Q: What does DFT (LDA) give for Hf<sub>2</sub>CN<sub>4</sub> (space group #164) (+2% biaxial strain in the (0001) plane)?
A: The volume is 12.1 Å³/atom.

Task: estimate the DFT-r2SCAN result for Fe<sub>5</sub>Co<sub>2</sub>Ni (space group #139) (+2% biaxial strain in the (001) plane, other dimensions held).
Answer: calculated band gap 0.00 eV

Q: What does DFT-PBEsol give for ZrTiFe<sub>2</sub>Ir<sub>2</sub>Ga<sub>2</sub> (space group #82)?
A: The volume is 13.9 Å³/atom.

Q: What does DFT-PBEsol give for ordered CdS<sub>0.8</sub>Se<sub>0.2</sub> (space group #160) (+1% biaxial strain in the (0001) plane)?
A: The volume is 25.7 Å³/atom.

Task: estimate the vdW-DF2 result for CoIr<sub>4</sub>Zn (space group #123).
Answer: calculated band gap 0.00 eV

Task: estimate the DFT-PBEsol result for Ag2HgBr2I2 (space group P1).
Answer: volume 33.3 Å³/atom

Task: estimate the DFT-HSE06 result for MgH12TeO9 (space group R3).
Answer: volume 9.1 Å³/atom

Task: estimate the rev-vdW-DF2 result for As2S2Se (space group R-3m).
Answer: elastic constant C13 20.02 GPa, elastic constant C33 40.47 GPa, elastic constant C44 22.36 GPa and Poisson's ratio (Hill average) 0.226